Simulation summary

Crystal	System	Theory	Remark	lg(r_net / s⁻¹) per site, competing pathways excluded, T = 250 °C	lg(r_net / s⁻¹) per site, competing pathways excluded, T = 400 °C	lg(r_net / s⁻¹) per site, competing pathways excluded, T = 550 °C
amorphous SiO2 with 4.1 OH/nm²	reaction [C2H3O2]* + MoOF4 → F* + [C2H3O2]MoOF3 at a full inhibitor layer of acetic acid (bound by AcOH + OH* → C2H3O2* + H2O; 3.4 per nm²), 1.45 nm² cell, gas at 10 Pa	transition-state theory on r²SCAN+rVV10	not checked against measurements; from a constrained structure, not a true saddle; one patch of a glass that a learned potential made; the slab has a lower form; with estimated vibrations	3.8	2.9	2.3